## RuCuAl (F-43m), substitutional Mo on the Ru site (Mo_Ru), 6.25% Mo doping
r²SCAN results
maximum local spin moment: 1.096 Bohr magnetons